{"compound": "amorphous SiO2 with 1.4 free OH groups per square nanometre", "system": "ligand transfer O* + CCl4 → O-CCl3* + Cl*, which hands Cl to a top Si atom (originally bonded to 4 O), cell area 1.45 nm²", "method": "r²SCAN+rVV10", "remark": "not checked against measurements; one patch of a glass that a learned potential made; the saddle may be that of another motion; the site is in a strained three-membered ring; the surface is metastable, as it has a lower form", "reaction barrier with respect to the adsorbed reactant [eV]": 2.21, "transition-state energy relative to the separated reactants [eV]": 1.65, "reverse activation energy [eV]": 3.40, "overall barrier (largest rise from any state to a later one) [eV]": 2.21}
{"compound": "gaseous AsO2Br⁺", "system": "doublet, cation of: bromodioxoarsenic", "method": "ωB97X-D3(BJ)", "vibrational wavenumber in the harmonic approximation (mode 1 out of 6, lowest first) [cm^-1]": 150, "vibrational wavenumber in the harmonic approximation (mode 2 out of 6, lowest first) [cm^-1]": 195, "vibrational wavenumber in the harmonic approximation (mode 3 out of 6, lowest first) [cm^-1]": 219, "vibrational wavenumber in the harmonic approximation (mode 4 out of 6, lowest first) [cm^-1]": 374, "vibrational wavenumber in the harmonic approximation (mode 5 out of 6, lowest first) [cm^-1]": 772, "vibrational wavenumber in the harmonic approximation (mode 6 out of 6, lowest first) [cm^-1]": 1108}
{"compound": "beta-trisilicon tetranitride", "space_group": "P6_3/m, #176", "system": "Fe_i center, M_tot = 2 μ_B at q = -2, M_tot = 1 μ_B at q = -3", "method": "r²SCAN", "remark": "the same atoms are lower as another defect; may be a broken-symmetry spin state; this method missed its lab check", "triple acceptor level (2−/3−) above Ev [eV]": 4.85, "triple acceptor level (2−/3−) below Ec [eV]": 0.14}
{"compound": "gas-phase dissociative ionization e⁻ + Zr(NMe2)2(OH)2 → Zr(NMe2)2(OH) + OH⁺ + 2 e⁻", "method": "B2GP-PLYP-D3(BJ)//ωB97X-D3(BJ)", "remark": "not checked against measurements", "thermochemical threshold Eth(0 K) [eV]": 18.37}
{"compound": "WAl5", "space_group": "P6_322, #182", "system": "(10-11) surface, outer planes as cut: W/Al/W/Al at depths of 0.0/0.3/0.6/0.9 Å", "method": "rev-vdW-DF2", "remark": "not checked against measurements", "work function Φ [eV]": 4.17}
{"compound": "bare ruthenium(0001)", "system": "reaction Mo(C6H6)2 → C12H11Mo* + H* (by C-H scission), A = 1.01 nm², P = 10 Pa", "method": "transition-state theory on r²SCAN+rVV10", "remark": "this method missed its lab check on sticking probabilities; a structure isn't fully relaxed; assumes that the H is carried off; crowded by its periodic images; the adsorbed molecule has a nearly broken bond", "log10 of the site-normalized net reaction rate in s⁻¹ at 150 °C, with competing channels neglected": 2.4, "log10 of the site-normalized net reaction rate in s⁻¹ at 250 °C, with competing channels neglected": 4.0, "log10 of the site-normalized net reaction rate in s⁻¹ at 350 °C, with competing channels neglected": 4.1, "log10 of the site-normalized net reaction rate in s⁻¹ at 450 °C, with competing channels neglected": 4.1}
{"compound": "dissociative electron attachment to gas-phase OsH2 yielding H⁻ and OsH", "method": "PBE0-D3(BJ)//ωB97X-D3(BJ)", "remark": "not checked against measurements", "thermochemical threshold Eth(0 K) [eV]": 2.27}
{"compound": "isolated Pt adatom on Pt(110)", "method": "transition-state theory on PBEsol", "remark": "the same calculation in r2SCAN+rVV10 missed its lab check on barriers", "hopping rate per path in the easiest direction at 25 °C [s⁻¹]": 7.5e-07, "hopping rate per path in the easiest direction at 100 °C [s⁻¹]": 0.0039, "hopping rate per path in the easiest direction at 250 °C [s⁻¹]": 65, "hopping rate per path in the easiest direction at 400 °C [s⁻¹]": 14000}
{"compound": "amorphous In-Ga-Zn oxide (In:Ga:Zn = 4:1:1)", "system": "O atom (bonded to 4 In; 3.01 Å from the defect) at an O vacancy holding one H (charge +1; as H on metal; the missing O was bonded to 3 In and 1 Ga; nearest metals In at 2.1 Å, Ga at 2.2 Å, In at 2.3 Å, In at 2.7 Å and Zn at 3.0 Å)", "method": "r²SCAN", "remark": "such values missed their lab check; a learned potential made the glass", "¹⁷O NMR quadrupolar coupling parameter C_Q [MHz]": 3.03, "quadrupole asymmetry parameter η": 0.87}
{"compound": "ZnO (halite structure)", "system": "stress-free, space group Fm-3m, pseudocubic axes a ≤ b ≤ c", "method": "DFT-LDA", "remark": "this method missed its lab check", "unit-cell dimension a [Å]": 4.217, "length of lattice vector b [Å]": 4.217, "c-axis length [Å]": 4.217, "cell volume per formula unit [Å^3]": 18.74}
{"compound": "the first intermediate in the aqueous cleavage of the Si-Si bond of Si(OSiH3)(SiH3)(OH)-SiH3 (a cluster model of silicon with oxygen) by HF2⁻", "system": "3 further explicit waters, etchant at 1 mol/L, associative path; at this point: adduct", "method": "ωB97M-V/SMD//B3LYP-D4", "Wiberg bond order (WBO) of the silicon–silicon bond to the leaving group": 0.92, "partial charge on the central Si from IAO population analysis [e]": 1.10, "charge of the departing Si atom in the intrinsic atomic orbital basis [e]": 0.33, "Wiberg bond index of the newly formed Si–F bond": 0.29}
{"compound": "reaction Ru(cyclo[CCHCHCHCHCH])(chd)* → Ru(chd)* + cyclo[CCHCHCHCHCH]* on Al-terminated RuAl(100)", "system": "chd: 1,3-cyclohexadiene", "method": "harmonic transition-state theory on r²SCAN+rVV10//rev-vdW-DF2", "remark": "the same calculation in rev-vdW-DF2 missed its lab check on barriers; the saddle has no imaginary mode on a rigid slab", "log10 of the forward rate constant in s⁻¹ at 200 °C": 2.3, "log10 of the forward rate constant in s⁻¹ at 300 °C": 4.1, "log10 of the forward rate constant in s⁻¹ at 400 °C": 5.4, "base-10 logarithm of the per-site reverse rate constant in s⁻¹ at 300 °C and unit coverages": 6.0}
{"compound": "free-standing (010) slab of polar orthorhombic (Pca21) ZrO2 with 6 cation layers", "system": "polar c axis, coverage of 3 H2O per 27 Å² on each face", "method": "PBEsol on r²SCAN+rVV10 geometries", "remark": "not checked against measurements", "ΔE vs. bulk m-phase (P21/c) and free H2O at 0 K [meV per cation]": -105.1, "energy of the parent bulk crystal relative to the bulk monoclinic (P21/c) phase [meV per cation]": 52.3}
{"compound": "dissociative electron attachment to gas-phase GaH2(NH2) yielding H⁻ and GaH(NH2)", "method": "PBE0-D3(BJ)//ωB97X-D3(BJ)", "remark": "not checked against measurements", "thermochemical threshold Eth(0 K) [eV]": 2.75}
{"compound": "one-third dissociated H2S monolayer on zinc-blende ZnS(110) (one molecule per surface Zn, fragments SH and H)", "system": "band of the S-H stretch of SH2 bonded to Zn (the 3rd highest in wavenumber of 6 such; one mode per cell), simulation cell of 1.2 nm²", "method": "rev-vdW-DF2", "harmonic frequency [cm^-1]": 2223}
{"compound": "bare tungsten(110)", "system": "reaction MoCl5 → MoCl4* + Cl* at a full inhibitor layer of acetylacetone (enol) (bound by Hacac → C5H7O2* + ½ H2; 2.7 per nm²), less one molecule per cell,, supercell area of 1.48 nm²", "method": "rev-vdW-DF2//r²SCAN+rVV10", "remark": "not checked against measurements; from a constrained structure, not a true saddle; its electronic state is in doubt; other bonds change too", "transition-state energy relative to the separated reactants [eV]": -5.82, "energy barrier with respect to the adsorbed state [eV]": 0.32, "ΔETS, inhibited minus uninhibited surface, each at its best site [eV]": 0.32}